Computed values

Co3Fe2NiP4 in Pmm2, orthorhombic
functional: DFT-r2SCAN
remark: doubtful: it includes the strain energy of another functional's geometry
E_mix (ref. Co3Ni3P4 and Co3Fe3P4, both Pmm2): -7.459 meV/atom